{"formula": "antifluorite Na2S", "xc": "DFT (LDA)", "softest optical mode frequency at q = 0 (negative if unstable) [1/cm]": 197.5}
{"formula": "rhombohedral GeTe", "case": "(0001) in-plane biaxial strain of +1.5%", "xc": "DFT-PBEsol", "softest optical mode frequency at q = 0 (negative if unstable) [1/cm]": 50.04}
{"formula": "trigonal ordered In0.5Al0.5P0.5As0.5", "sg": "P3m1", "xc": "MACE-MPA-0 (machine-learned potential)", "softest optical mode frequency at q = 0 (negative if unstable) [1/cm]": 80.94}
{"formula": "cubic ordered LiTa0.5Nb0.5O3", "sg": "Fm-3m", "xc": "SevenNet-l3i5 (machine-learned potential)", "softest optical mode frequency at q = 0 (negative if unstable) [1/cm]": -231.2}
{"formula": "orthorhombic ordered Mg0.75Hg0.25S0.25Te0.75", "sg": "Pmm2", "xc": "PET-OMat-S (machine-learned potential)", "softest optical mode frequency at q = 0 (negative if unstable) [1/cm]": 19.08}
{"formula": "rhombohedral ordered Si0.5Ge0.5", "sg": "R-3m", "case": "+2% [11-20] uniaxial strain, lateral dimensions fixed", "xc": "Tersoff (force field)", "softest optical mode frequency at q = 0 (negative if unstable) [1/cm]": 123.0}
{"formula": "orthorhombic ordered ZrSi0.25Ge0.75", "sg": "Pmm2", "xc": "PET-OMat-S (machine-learned potential)", "softest optical mode frequency at q = 0 (negative if unstable) [1/cm]": 85.60}
{"formula": "TiCu", "sg": "P63/mmc", "xc": "rVV10", "softest optical mode frequency at q = 0 (negative if unstable) [1/cm]": 122.3}
{"formula": "hexagonal InTe", "sg": "P-6m2", "case": "(0001) in-plane biaxial strain of +1.5%", "xc": "PBE+D4", "softest optical mode frequency at q = 0 (negative if unstable) [1/cm]": 11.73}
{"formula": "tetragonal Al2Mo", "sg": "P4/mmm", "case": "+1.5% biaxial (001) strain at constant perpendicular cell length", "xc": "DFT-r2SCAN", "softest optical mode frequency at q = 0 (negative if unstable) [1/cm]": 162.8}
{"formula": "orthorhombic MoW2Si6", "sg": "C222", "case": "+1.5% biaxial (001) strain at constant perpendicular cell length", "xc": "MACE-MPA-0 (machine-learned potential)", "softest optical mode frequency at q = 0 (negative if unstable) [1/cm]": 113.8}
{"formula": "ordered W0.5Mo0.5Se2", "case": "nanosheet, +2% in-plane biaxial strain", "xc": "Stillinger-Weber (force field)", "softest optical mode frequency at q = 0 (negative if unstable) [1/cm]": 120.7}
{"formula": "trigonal PdPtCs4C4", "sg": "P-3m1", "xc": "PET-OMat-S (machine-learned potential)", "softest optical mode frequency at q = 0 (negative if unstable) [1/cm]": 21.14}
{"formula": "tetragonal ordered RbBr0.5I0.5", "sg": "P4/mmm", "case": "cell parameters taken from Cs2BrI", "xc": "DFT-PBEsol", "softest optical mode frequency at q = 0 (negative if unstable) [1/cm]": 20.93, "average high-frequency dielectric constant": 2.518}
{"formula": "trigonal ZrSiC2", "sg": "P3m1", "xc": "PET-OMat-S (machine-learned potential)", "softest optical mode frequency at q = 0 (negative if unstable) [1/cm]": 45.62}
{"formula": "tetragonal ordered Hg0.5Zn0.5Te", "sg": "P-4m2", "case": "-1.5% strain applied along the [110] axis", "xc": "Stillinger-Weber (force field)", "softest optical mode frequency at q = 0 (negative if unstable) [1/cm]": 63.51}
{"formula": "rhombohedral ordered AuBr0.5I0.5", "sg": "R3m", "xc": "PET-OMat-S (machine-learned potential)", "softest optical mode frequency at q = 0 (negative if unstable) [1/cm]": -38.24}
{"formula": "C15 CaPt2", "sg": "Fd-3m", "xc": "DFT-PBE", "softest optical mode frequency at q = 0 (negative if unstable) [1/cm]": 68.08}
{"formula": "Fe8Co5Ni3", "sg": "P2/m", "xc": "MACE-MPA-0 (machine-learned potential)", "remark": "doubtful: it relaxed to a cell whose proportions differ from the given one's by over 8%", "softest optical mode frequency at q = 0 (negative if unstable) [1/cm]": 76.76}
{"formula": "rhombohedral ordered Mg0.5Zn0.5O", "sg": "R3m", "case": "(0001) in-plane biaxial strain of -1.2%", "xc": "DFT-r2SCAN", "softest optical mode frequency at q = 0 (negative if unstable) [1/cm]": 116.1, "average high-frequency dielectric constant": 3.456, "isotropically averaged refractive index n(λ → ∞)": 1.859, "birefringence Δn (ne − no)": -0.022}
{"formula": "rhombohedral Zn3CdMg2O6", "sg": "R3", "xc": "PET-OMat-S (machine-learned potential)", "softest optical mode frequency at q = 0 (negative if unstable) [1/cm]": 78.14}
{"formula": "hexagonal ZnSiN2", "sg": "P-6m2", "xc": "DFT (LDA)", "softest optical mode frequency at q = 0 (negative if unstable) [1/cm]": -384.6}
{"formula": "orthorhombic FeSeS", "sg": "Pmn21", "case": "(100) in-plane biaxial strain of +1.2%", "xc": "PET-OMAD-S (machine-learned potential)", "softest optical mode frequency at q = 0 (negative if unstable) [1/cm]": 157.3}
{"formula": "trigonal Mg2HgSe3", "sg": "P-3m1", "case": "cell parameters taken from PbMg2Se3", "xc": "DFT-PBE", "softest optical mode frequency at q = 0 (negative if unstable) [1/cm]": -63.83}